Sc2NbZn [P4/mmm] was studied in PBEsol, where its density of states N(E) averaged over approximately EF ± 0.2 eV equals 0.930 states/eV per atom, its Fermi-surface average of vF equals 2.744 10⁵ m/s, its Voigt–Reuss–Hill shear modulus equals 43.81 GPa, its Young's modulus E in the Hill approximation equals 113.5 GPa, its elastic constant C11 equals 145.3 GPa and its elastic constant C12 equals 47.45 GPa.